r2SCAN+D3(BJ)-ATM predicts that Cd5MgS4TeSe (space group Pm) (remark: doubtful: it includes the strain energy of another functional's geometry) has a mixing energy relative to Cd5MgS4Se2 and Cd5MgS4Te2 in the Pmm2 structure of 0.569 meV per atom.